r2SCAN with HSE06 band edges predicts that Mg at the Cu position in BiCuW2O8 (space group P-1) (remark: further charges may be stable) has an emission width at 300 K (hole capture at charge 0) of 0.55 eV.
r2SCAN+rVV10 gives Ba3Sb (space group P21/m) a volume of 54.4 Å³/atom.
r2SCAN with HSE06 band edges predicts that C at the O position in Na3SbO3 (space group I-43m) has a transition level above valence band (+3/+2) of 0.44 eV, a transition level below conduction band (+3/+2) of 3.64 eV, a transition level above valence band (+2/+1) of 0.88 eV, a transition level below conduction band (+2/+1) of 3.20 eV, a transition level above valence band (+1/0) of 2.09 eV and a transition level below conduction band (+1/0) of 2.00 eV.
DFT-HSE06 predicts that the (110) surface of HgCdTe2 (space group Pmn21) (ending in HgCdTe2 over HgCdTe2, from the bulk band edges) has an electron affinity of 4.75 eV.
DFT-HSE06 predicts that the Se self-interstitial in MgHgSe2 (space group P3m1) has a transition level above valence band (+2/+1) of 0.32 eV, a transition level below conduction band (+2/+1) of 0.82 eV, a transition level above valence band (+1/0) of 0.44 eV and a transition level below conduction band (+1/0) of 0.70 eV.
r2SCAN with HSE06 band edges predicts that Li at the Cd position in CdAl4As4Se (space group R3m) (in the growth environment that most promotes this defect) (remark: further charges may be stable) has a formation energy with Fermi level at valence band top (charge 0) of 0.94 eV and a formation energy with Fermi level at valence band top (charge -1) of 1.32 eV.
DFT-r2SCAN predicts that the (110) surface plane of moganite (silica) (Si-terminated, with O beneath) has a surface energy of 1.67 J/m2. As measured, SiO2 (amorphous) has a mean surface energy of 0.26 J/m² (siloxane (Si-O-Si) surface).
DFT-r2SCAN predicts that C at the O position adjacent to interstitial Cu in alpha-aluminum oxide (remark: a level of C_O–Cu_i may be missing) has a binding energy (positive if they attract) (C_O(0) + Cu_i(+1) → C_O–Cu_i(+1)) of 1.97 eV, a binding energy (positive if they attract) (C_O(-1) + Cu_i(+1) → C_O–Cu_i(0)) of 2.08 eV and a binding energy (positive if they attract) (C_O(-2) + Cu_i(+1) → C_O–Cu_i(-1)) of 2.48 eV.